r²SCAN+rVV10 predicts that CsBaAsP6 (P21/m) has a magnetic moment per atom of 0.00 μB per atom.
r²SCAN predicts that tetragonal PbVO3 (P4mm) has a theoretical density of 7.44 g/cm3, an E_hull (compound itself excluded from the hull) of 24 meV/atom and a cohesive energy per atom of 5.33 eV/atom.